Computed values

crystal; space group; case; functional; result
Sn₂SiSe₂S₂; Cm; -; HSE; volume 30.4 Å³ per atom
Ag₂CdSiS₃Se; Cm; (010) slab, thickness t = 15.7 Å; WC; electron affinity 4.47 eV
MgBeSe₂; Cm; (010) slab, thickness t = 9.6 Å; PET-MAD-S 1.6+D3(BJ) (machine-learned potential); surface energy 0.60 J/m²
CaGe₃S₄; Pm; -; RS-DDH; "theoretical widest gap near the Fermi level 0.998 eV; theoretical gap between filled and empty levels 0.998 eV"
BaAg₂VSe₂S₂; C2; -; SevenNet-l3i5 (machine-learned potential); energy of formation -0.84 eV per atom
SrS₂O₆; -; ultrathin sheet; HLE16; ionization potential 10.03 eV
Ag₇In₃; C2/m; (100) slab, thickness t = 7.3 Å; WC; density of states within about 0.2 eV of the Fermi level 0.480 states/eV per atom
In₄Ga₃Sb₇; Cm; Ge_In center (site 1 of 4), 1 out of 12; N12; theoretical gap between filled and empty levels 0.000 eV